Task: estimate the PBEsol result for Hf2CoPd9 (P4/mmm).
Answer: V/N 14.9 A^3/atom